{"formula": "reaction Ru(tmm)(CO)3* → Ru(CH2C(CH)CH2)(CO)3* + H* on Ru(10-15) precovered with 2.4 tmm per nm²", "case": "1.69 nm² cell, tmm: trimethylenemethane", "xc": "rev-vdW-DF2", "remark": "the barrier may be far too high, as the path may not begin at the reactant's lowest pose", "length of the breaking C-H bond in the transition state [Å]": 1.59, "ν_imag of the transition state (magnitude, slab frozen) [cm⁻¹]": 841, "net atomic Bader charges summed over the adsorbate in the transition state [e]": -1.68, "ZPE difference between transition state and initial state [eV]": -0.23}
{"formula": "surface reaction CH₃CH₂OH_ads → CH₃CHOH_ads + H_ads on Mo(110) with 1.7 × 10¹⁴ cm⁻² of preadsorbed C₆H₆", "case": "1.75 nm² of surface per periodic cell", "xc": "rev-vdW-DF2", "length of the breaking C-H bond in the transition state [Å]": 1.48, "ν_imag of the transition state (magnitude, slab frozen) [cm⁻¹]": 1028, "net atomic Bader charges summed over the adsorbate in the transition state [e]": -0.43, "ZPE difference between transition state and initial state [eV]": -0.18}
{"formula": "reaction Ir(acac)(CO)₂* → Ir(CH₃C(O)CC(CH₃)O)(CO)₂* + H* on Ir(211) precovered with 6.6 CH₃ per nm²", "case": "1.82 nm² cell, acac: acetylacetonate", "xc": "rev-vdW-DF2", "length of the breaking C-H bond in the transition state [Å]": 1.38, "ν_imag of the transition state (magnitude, slab frozen) [cm⁻¹]": 358, "net atomic Bader charges summed over the adsorbate in the transition state [e]": -0.45}
{"formula": "CHCCHCCHO* → CHCCHCCO* + H* on Rh(100)", "xc": "rev-vdW-DF2", "length of the breaking C-H bond in the transition state [Å]": 1.32, "ν_imag of the transition state (magnitude, slab frozen) [cm⁻¹]": 311, "net atomic Bader charges summed over the adsorbate in the transition state [e]": -0.66, "ZPE difference between transition state and initial state [eV]": -0.15}
{"formula": "elementary step CH₃NC(CH₃)NCH₂* + * → CH₃NC(CH₃)NCH* + H* on NiAl(100) with Al termination", "xc": "rev-vdW-DF2", "length of the breaking C-H bond in the transition state [Å]": 1.64, "ν_imag of the transition state (magnitude, slab frozen) [cm⁻¹]": 697, "net atomic Bader charges summed over the adsorbate in the transition state [e]": -3.04, "ZPE difference between transition state and initial state [eV]": -0.21}
{"formula": "the reaction Co(tmeda)Cl2* → Co(CH3N(CH3)CH2CHN(CH3)CH3)Cl2* + H* on Si-terminated CoSi2(111) precovered with 8.1 Cl per nm²", "case": "1.49 nm² cell, tmeda: tetramethylethylenediamine", "xc": "rev-vdW-DF2", "remark": "the barrier may be far too high, as the path may not begin at the reactant's lowest pose; the surface itself rearranges", "length of the breaking C-H bond in the transition state [Å]": 1.66, "ν_imag of the transition state (magnitude, slab frozen) [cm⁻¹]": 753, "net atomic Bader charges summed over the adsorbate in the transition state [e]": 0.20, "ZPE difference between transition state and initial state [eV]": -0.17}